Simulation summary

Calculations on MgZnO2 (space group P4/nmm) with HSE yield a formation energy of -2.10 eV/atom. Calculations on Cl substituting for Te in stannite Cu2HgSiTe4 (space group I-42m) (1 in 16) with HSE yield a calculated widest gap near the Fermi level of 0.461 eV, a calculated gap between filled and empty levels of 0.461 eV, a net spin moment of the cell of 1 μB and a largest spin moment on one atom of 0.213 μB. With HSE, we obtain for BGa4P5 (space group R3m) a volume of 18.6 Å³/atom. With GGA-PBEsol, we obtain for TaMoSi (space group Ima2) a calculated band gap of 0.00 eV. Calculations on Hf2SeZr (space group Cmcm) with HSE12 yield a volume of 20.2 Å³/atom. Calculations on the Nb_{Zr} defect in MnV3Zr2 (space group R-3m) (1 in 8) with r²SCAN yield a density of states within about 0.4 eV of the Fermi level of 1.011 states/eV per atom. Calculations on BaSrCa4P2Sb2 (space group I4mm) with GGA-PBEsol yield a mean electron effective mass of 0.48 m_e. With HSE03, we obtain for the (11-20) facet of NiP2Si (space group P3m1) (8.6 Å film) a density of states within about 0.2 eV of the Fermi level of 0.259 states/eV per atom.